Calculated properties

reduced-density amorphous InGaZnO$_{4}$ (ρ = 4.75 g cm⁻³), O atom (bonded to 1 In, 1 Ga and 1 Zn; 2.97 Å from the defect) at an O vacancy (charge +2; the missing O was bonded to 1 In and 1 Ga; nearest metals In at 2.4 Å, Ga at 2.5 Å, In at 3.0 Å, Ga at 3.3 Å and Zn at 3.3 Å) | r2SCAN (remark: not checked against measurements; a learned potential made the glass; includes a lasting rearrangement of the glass; without the cell's charged background, about 0.2 eV higher per unit of positive charge; with the core hole its sign may differ) | ΔE$_{B}$(O 1s, initial state) with respect to the pristine-film O average 0.45 eV | initial-state O 1s core-level shift (CLS) from the same atom's binding energy in the pristine structure 0.49 eV
amorphous In-Ga-Zn oxide (In:Ga:Zn = 2:1:1), O atom (bonded to 1 In, 1 Ga and 1 Zn; 2.46 Å from the defect) at interstitial H (charge -1; as H on metal; nearest metals Zn at 1.5 Å, Ga at 2.1 Å, In at 2.6 Å, In at 3.2 Å and Ga at 3.5 Å) | r2SCAN (remark: not checked against measurements; a learned potential made the glass; usually not the lowest form at this charge; without the cell's charged background, about 0.2 eV higher per unit of positive charge; with the core hole its sign may differ) | ΔE$_{B}$(O 1s, initial state) with respect to the pristine-film O average -0.13 eV | initial-state O 1s core-level shift (CLS) from the same atom's binding energy in the pristine structure -0.19 eV
amorphous oxide with a metal composition of In:Ga:Zn = 1:3:2, O atom (bonded to 1 In and 2 Ga; 3.23 Å from the defect) at an O vacancy holding two H (charge +2; as one H on metal and a hydroxyl; the missing O was bonded to 2 Ga and 1 Zn; nearest metals Ga at 1.7 Å, Zn at 1.9 Å, Ga at 2.5 Å, Ga at 3.1 Å and In at 3.5 Å) | r2SCAN (remark: not checked against measurements; a learned potential made the glass; without the cell's charged background, about 0.2 eV higher per unit of positive charge; with the core hole its sign may differ) | ΔE$_{B}$(O 1s, initial state) with respect to the pristine-film O average -0.03 eV | initial-state O 1s core-level shift (CLS) from the same atom's binding energy in the pristine structure 0.05 eV
amorphous oxide with a metal composition of In:Ga:Zn = 2:2:1, O atom (of a hydroxyl; neighbours Zn at 2.00 Å (which has 4 O), Ga at 2.01 Å (6 O), In at 2.31 Å (6 O); H at 0.975 Å; 0.98 Å from the defect) at interstitial H (charge -1; as a hydroxyl; nearest metals Ga at 2.4 Å, In at 2.4 Å, Zn at 2.5 Å, Zn at 2.7 Å and In at 3.1 Å) | r2SCAN (remark: not checked against measurements; a learned potential made the glass; metals trap two of the electrons, and in HSE06 such forms are almost never as stable as charge +1; includes a lasting rearrangement of the glass; without the cell's charged background, about 0.2 eV higher per unit of positive charge; with the core hole its sign may differ) | ΔE$_{B}$(O 1s, initial state) with respect to the pristine-film O average 0.60 eV | initial-state O 1s core-level shift (CLS) from the same atom's binding energy in the pristine structure 0.87 eV
amorphous In-Ga-Zn oxide (In:Ga:Zn = 5:1:6), O atom (bonded to 2 In and 1 Zn; 2.86 Å from the defect) at interstitial H (charge +1; as a hydroxyl; nearest metals Zn at 2.3 Å, Zn at 2.5 Å, In at 2.5 Å, In at 2.7 Å and In at 2.9 Å) | r2SCAN (remark: not checked against measurements; a learned potential made the glass; without the cell's charged background, about 0.2 eV higher per unit of positive charge; with the core hole its sign may differ) | ΔE$_{B}$(O 1s, initial state) with respect to the pristine-film O average -0.29 eV | initial-state O 1s core-level shift (CLS) from the same atom's binding energy in the pristine structure 0.27 eV
Ga$_{2}$O$_{3}$ with an amorphous structure, O atom (bonded to 3 Ga; 3.50 Å from the defect) at interstitial H (charge -1; as a hydroxyl; nearest metals Ga at 2.0 Å, Ga at 2.5 Å, Ga at 2.5 Å, Ga at 3.1 Å and Ga at 3.7 Å) | r2SCAN (remark: not checked against measurements; a learned potential made the glass; metals trap two of the electrons, and in HSE06 such forms are almost never as stable as charge +1; without the cell's charged background, about 0.2 eV higher per unit of positive charge; with the core hole its sign may differ) | ΔE$_{B}$(O 1s, initial state) with respect to the pristine-film O average -0.51 eV | initial-state O 1s core-level shift (CLS) from the same atom's binding energy in the pristine structure -0.57 eV
amorphous indium zinc oxide with an atomic In:Zn ratio of 1:1, O atom (bonded to 2 In and 1 Zn; to 3 In without the defect; 1.48 Å from the defect) at interstitial H (charge -1; as a hydroxyl; nearest metals Zn at 2.5 Å, In at 2.6 Å, In at 2.7 Å, Zn at 2.8 Å and In at 2.8 Å) | r2SCAN (remark: not checked against measurements; a learned potential made the glass; it may ionize in a larger cell; metals trap two of the electrons, and in HSE06 such forms are almost never as stable as charge +1; includes a lasting rearrangement of the glass; without the cell's charged background, about 0.2 eV higher per unit of positive charge; with the core hole its sign may differ) | ΔE$_{B}$(O 1s, initial state) with respect to the pristine-film O average -0.13 eV | initial-state O 1s core-level shift (CLS) from the same atom's binding energy in the pristine structure -0.08 eV
amorphous In-Zn oxide (In:Zn = 1:2), O atom (bonded to 1 In and 3 Zn; 3.85 Å from the defect) at an O vacancy holding two H (charge +2; as one H on metal and a hydroxyl; the missing O was bonded to 2 In and 2 Zn; nearest metals Zn at 2.0 Å, In at 2.1 Å, In at 2.6 Å, Zn at 3.0 Å and Zn at 3.0 Å) | r2SCAN (remark: not checked against measurements; a learned potential made the glass; without the cell's charged background, about 0.2 eV higher per unit of positive charge; with the core hole its sign may differ) | ΔE$_{B}$(O 1s, initial state) with respect to the pristine-film O average 0.63 eV | initial-state O 1s core-level shift (CLS) from the same atom's binding energy in the pristine structure 0.09 eV
amorphous In-Ga-Zn oxide (In:Ga:Zn = 1:1:2), O atom (bonded to 4 Zn; 2.91 Å from the defect) at an O vacancy holding two H (charge +2; as one H on metal and a hydroxyl; the missing O was bonded to 2 In and 2 Zn; nearest metals In at 2.0 Å, Zn at 2.5 Å, In at 2.8 Å, Zn at 3.1 Å and Zn at 3.5 Å) | r2SCAN (remark: not checked against measurements; a learned potential made the glass; without the cell's charged background, about 0.2 eV higher per unit of positive charge; with the core hole its sign may differ) | ΔE$_{B}$(O 1s, initial state) with respect to the pristine-film O average 0.31 eV | initial-state O 1s core-level shift (CLS) from the same atom's binding energy in the pristine structure 0.21 eV